Q: What does SCAN give for monoclinic Sr₆STeSe₄ [C2/m, No. 12] (remark: doubtful: it includes the strain energy of another functional's geometry)?
A: The formation energy per atom is -2.28 eV atom⁻¹.

Q: What does DFT (PBEsol) give for MgTlO6I [P312]?
A: The formation energy per atom is -1.11 eV atom⁻¹.

Q: What does HSE06 hybrid DFT give for tetragonal MoWCaSrO₈ [I4̄, No. 82]?
A: The formation energy per atom is -2.61 eV atom⁻¹.

Q: What does DFT-LDA give for Sc6In3P2N [C2/m] (remark: doubtful: it includes the strain energy of another functional's geometry)?
A: The alloy formation enthalpy from the R3̄m parent compounds Sc₂InN and Sc₂InP is 41.68 meV/atom.

Task: estimate the DFT-LDA result for tetragonal Al₂AgLiSe₄ [I4̄, No. 82].
Answer: lowest q = 0 optical phonon frequency ν_opt (minus sign if imaginary) 43.32 1/cm

Q: What does HISS give for orthorhombic Sc₄AsP₂Te [Cmmm, No. 65]?
A: The theoretical energy band gap is 0.00 eV.

Task: estimate the SG4 result for cubic Si [Ia3̄, No. 206] (+1.5% uniaxial strain along [001]).
Answer: strain energy Es 1.990 meV/atom and applied uniaxial stress (σ > 0 for tension) 2.303 GPa

Task: estimate the DFT (PBEsol) result for rhombohedral Zn₄MgO₅ [R3m, No. 160].
Answer: mean atomic volume 11.8 Å³ per atom

Q: What does rVV10 give for BiSb3Te6 [Cm]?
A: The maximum zone-centre phonon frequency ω_max of the modelled cell is 154.4 1/cm and the alloy formation enthalpy from the P3̄m1 parent compounds Sb₂Te₃ and Bi₂Te₃ is 0.996 meV/atom.

Q: What does HSE06+D3(BJ) give for HfSn2Se6 [R-3]?
A: The formation energy per atom is -0.74 eV atom⁻¹.

Q: What does HSE06 hybrid DFT give for orthorhombic SnIr₃Ti₃Li₃Si₂ [Imm2, No. 44] (+0.75% biaxial strain in the (100) plane)?
A: The unit cell dimension a is 4.241 Å, the lattice parameter b is 12.90 Å, the lattice parameter c is 6.112 Å, the ρ is 9.101 g/cm^3, the mean NN distance is 2.550 Å and the smallest first-neighbour distance of silicon is 2.566 Å.

Q: What does r2SCAN meta-GGA give for Li2PbF6 [P-31m]?
A: The theoretical lowest direct bandgap is 3.892 eV.